Q: What does DD-PBE0 on HSE06 geometries give for Mg_Zn–Vac_Zn in monoclinic IGZO [P2/m] (Ga and Zn ordered in rows, charge -1, spin 1/2, about C1 symmetry, nucleus: In with 6 O at 2.09 to 2.24 Å, 4.73 Å from the atom with the most spin) (remark: this charge is never the stable one)?
A: The ¹¹⁵In nuclear quadrupole coupling constant is -204 MHz and the local spin population from Voronoi analysis is 0.000 electrons.

Task: estimate the r²SCAN on HSE06 geometries result for N_O–N_O in cubic indium oxide (charge +1, spin 1/2, about C2 symmetry, nucleus: In with 4 O at 2.12 to 2.16 Å and 2 N at 2.22 Å, 2.22 Å from the atom with the most spin).
Answer: ¹¹⁵In nuclear quadrupole coupling constant -90.3 MHz and local spin population from Voronoi analysis 0.017 electrons